First-principles data

formula & case & functional & remark & common logarithm of k$_{des}$ in s⁻¹ for the volatile product at 250 °C \\
\hline
amorphous SiO2 with 4.1 OH per nm² & reaction O-H* + SiH2(NEt2)2 → O-SiH2(NEt2)* + HNEt2 (SiH2(NEt2)2 = bis(diethylamino)silane), 1.45 nm² cell, gas at 10 Pa & transition-state theory on HSE06-D3(BJ)//r2SCAN+rVV10 & not checked against measurements; one patch of a glass that a learned potential made; the reference surface relaxed to a lower form; the slab has a lower form & 12.6 \\